Simulation summary

[HSEsol] Fe2Si8As3P5 (P1), P1 order with 58% unlike pairs: computed band gap = 1.8 eV